First-principles data

formula	space group	system	theory	remark	result
NbCa5O6	#12	-	HSE06	doubtful: a missing or small moment may come from starting with too little spin, or none	electronic DOS in a window of about ±0.4 eV centered on the Fermi energy 0.211 states/eV per atom
AuAgRh2Hf8	#139	ε_biax = -2% in the (110) plane	r2SCAN-L	-	electronic DOS in a window of about ±0.4 eV centered on the Fermi energy 0.600 states/eV per atom; strain energy per atom 11.59 meV atom⁻¹; average in-plane stress (tensile positive) -4.445 GPa
PtBa2	#166	-	HSE06	-	electronic DOS in a window of about ±0.4 eV centered on the Fermi energy 0.525 states/eV per atom
HfTaC	#2	-	r2SCAN	doubtful: this method may have relaxed the cell to another structure than the given one	electronic DOS in a window of about ±0.4 eV centered on the Fermi energy 0.530 states/eV per atom; max. Γ phonon freq. (computed cell) 664.8 cm⁻¹
SnCu2Y2	#10	-	LDA	-	electronic DOS in a window of about ±0.4 eV centered on the Fermi energy 0.669 states/eV per atom
La2Co4SbAs3	Amm2	-	HSE06	doubtful: the cell isn't fully relaxed	electronic DOS in a window of about ±0.4 eV centered on the Fermi energy 0.331 states/eV per atom; electron spin polarization in an energy window around EF -2.99 %; largest local magnetic moment (spin contribution) 1.855 μB; E_mix (ref. LaCo2As2 and LaCo2Sb2, both I4/mmm) -5.170 meV atom⁻¹
Si4As7N	#146	-	rev-vdW-DF2	-	electronic DOS in a window of about ±0.4 eV centered on the Fermi energy 0.207 states/eV per atom
Al6Au3AgSr2	#187	-	r2SCAN+SOC	-	electronic DOS in a window of about ±0.4 eV centered on the Fermi energy 0.305 states/eV per atom
Ti7MnGe4	C2/m	+1.6% biaxial strain in the (001) plane	HSE06	-	electronic DOS in a window of about ±0.4 eV centered on the Fermi energy 0.535 states/eV per atom; strain energy per atom 8.731 meV atom⁻¹; average in-plane stress (tensile positive) 5.422 GPa
ZnEu	#123	-	PBEsol+SOC	-	electronic DOS in a window of about ±0.4 eV centered on the Fermi energy 2.502 states/eV per atom; largest local magnetic moment (spin contribution) 6.504 μB; max. abs. orbital moment on a single atom 0.348 μB
PbSn4GeSi2	#82	-	LDA	-	electronic DOS in a window of about ±0.4 eV centered on the Fermi energy 0.053 states/eV per atom; Hill shear modulus 35.51 GPa; Hill-averaged Young's modulus 87.73 GPa; max. Γ phonon freq. (computed cell) 348.0 cm⁻¹; E_mix (ref. Sn2GeSi and Sn2PbSi, both I-42d) 10.60 meV atom⁻¹; νH 0.235
Zn6AuPdIr4	#139	-	vdW-DF3-opt2	-	electronic DOS in a window of about ±0.4 eV centered on the Fermi energy 0.476 states/eV per atom
PtPdLa4Si6	#5	-	HSE06	-	electronic DOS in a window of about ±0.4 eV centered on the Fermi energy 0.350 states/eV per atom; Hill shear modulus 58.19 GPa; Hill-averaged Young's modulus 146.4 GPa; max. Γ phonon freq. (computed cell) 402.1 cm⁻¹; E_mix (ref. La2PdSi3 and La2PtSi3, both Imm2) -0.806 meV atom⁻¹; νH 0.258
Zn4AgInLa6	#139	[001] axis strained uniaxially by -2.4%	HSE12	-	electronic DOS in a window of about ±0.4 eV centered on the Fermi energy 0.743 states/eV per atom
BiInTi6	#187	-	SCAN	-	electronic DOS in a window of about ±0.4 eV centered on the Fermi energy 1.201 states/eV per atom
Ta2Ni4Al5Ge	I4/mmm	-	r2SCAN	-	electronic DOS in a window of about ±0.4 eV centered on the Fermi energy 0.329 states/eV per atom; max. Γ phonon freq. (computed cell) 344.9 cm⁻¹; E_mix (ref. TaNi2Al3 and TaNi2Ge3, both P4/mmm) -1.787 meV atom⁻¹